DFT results

crystal; symmetry; system; functional; remark; result
HfO2 in the polar orthorhombic Pca2_1 structure with Al replacing 3.12% and Sc replacing 3.12% of the cations, charge-balanced by vacancies on 1.56% of the O sites; -; zero stress, single Hf30AlScO63 SQS, lowest-energy unconstrained switching path found, 32 f.u. reversed; DFT (PBEsol); not checked against measurements; switching barrier 55.1 meV per formula unit
beta-trisilicon tetranitride; P63/m, no. 176; rhenium replacing silicon (ReSi), total magnetization (μB): 0 for q = -1, 1 for q = -2, metastable minimum for q = -1; hybrid DFT (HSE06); "one charge is never the lowest (negative U); such values missed their lab check"; "emission width at 0 K (electron capture at charge -1) 0.50 eV; emission width at 0 K (hole capture at charge -2) 0.51 eV"
amorphous Al2O3 with 7.2 OH/nm²; -; "reaction O-H* + MoO2Cl2 → O-MoO2Cl* + HCl at a full inhibitor layer of CF3C2H4SH (bound by CF3C2H4SH + OH* → C3H4SF3* + H2O; 2.7 per nm²), less one molecule per cell,, at a gas pressure of 10 Pa, in a 1.11 nm² simulation cell"; transition-state theory on r2SCAN+rVV10; "not checked against measurements; from a constrained structure, not a true saddle; one patch of a glass that a learned potential made; the slab has a lower form; with estimated vibrations"; "log10 of the prefactor of the reaction from the adsorbed state in s⁻¹ (400 °C) 13.2; log10 of the rate constant of the reaction from the adsorbed state in s⁻¹ (400 °C) 4.2"
gas-phase reaction NbF4(OH) → NbF4 + OH; -; -; a collision-limit estimate on CCSD(T)//PBE0-D3(BJ); not checked against measurements; "log10 of an upper bound on the high-pressure rate constant in s⁻¹ (200 °C) -28.2; log10 of an upper bound on the high-pressure rate constant in s⁻¹ (300 °C) -20.1; log10 of an upper bound on the high-pressure rate constant in s⁻¹ (400 °C) -14.5"